We ran r²SCAN on Cd2SnSiP4 (I-4) and found that its mean phonon frequency (Cd) is 99 cm-1, its mean phonon frequency (Sn) is 136 cm-1, its mean phonon frequency (Si) is 345 cm-1 and its mean phonon frequency (P) is 292 cm-1.

When ZnGa2SiAs4 (I-42m) is calculated with r²SCAN, the mean phonon frequency (Zn) is 152 cm-1, the mean phonon frequency (Ga) is 176 cm-1, the mean phonon frequency (Si) is 341 cm-1 and the mean phonon frequency (As) is 186 cm-1.

We ran r²SCAN on NiAs-type PtSn and found that its mean phonon frequency (Pt) is 103 cm-1 and its mean phonon frequency (Sn) is 130 cm-1.

We ran r2SCAN+U on Ca2CrSbO6 (P21/m) and found that its mean phonon frequency (Ca) is 221 cm-1, its mean phonon frequency (Cr) is 298 cm-1, its mean phonon frequency (Sb) is 252 cm-1 and its mean phonon frequency (O) is 435 cm-1.

We ran r²SCAN on BaLa2(Te3O8)(TeO3)2 (C2/c) and found that its mean phonon frequency (Ba) is 89 cm-1, its mean phonon frequency (La) is 131 cm-1, its mean phonon frequency (Te) is 180 cm-1 and its mean phonon frequency (O) is 394 cm-1.

We ran r²SCAN on LiCa2SiN3 (P2_1/c) and found that its mean phonon frequency (Li) is 410 cm-1, its mean phonon frequency (Ca) is 216 cm-1, its mean phonon frequency (Si) is 502 cm-1 and its mean phonon frequency (N) is 495 cm-1.

When Sr2MnN3 (Cmce) is calculated with r²SCAN, the mean phonon frequency (Sr) is 134 cm-1, the mean phonon frequency (Mn) is 349 cm-1 and the mean phonon frequency (N) is 437 cm-1.

When NbVP (Pnma) is calculated with r²SCAN, the mean phonon frequency (Nb) is 174 cm-1, the mean phonon frequency (V) is 257 cm-1 and the mean phonon frequency (P) is 348 cm-1.

We ran r2SCAN+rVV10 on SnTeSe (C2/m) and found that its mean phonon frequency is 115 cm-1, its Debye temperature of the mean phonon frequency is 221 K, its widest phonon gap is 0 cm-1, its zero point energy is 21.4 meV/atom and its isochoric specific heat at 298 K is 0.223 J/(g K).

We ran r²SCAN on LiSiB6 (Cmce) and found that its mean phonon frequency (Li) is 329 cm-1, its mean phonon frequency (Si) is 415 cm-1 and its mean phonon frequency (B) is 689 cm-1.

We ran r²SCAN on ordered ZrSb0.5P0.5 (P6_3/mmc) and found that its mean phonon frequency (Zr) is 166 cm-1, its mean phonon frequency (Sb) is 137 cm-1 and its mean phonon frequency (P) is 333 cm-1.

When BiRuS (P2_1/c) is calculated with r²SCAN, the mean phonon frequency (Bi) is 110 cm-1, the mean phonon frequency (Ru) is 197 cm-1 and the mean phonon frequency (S) is 308 cm-1.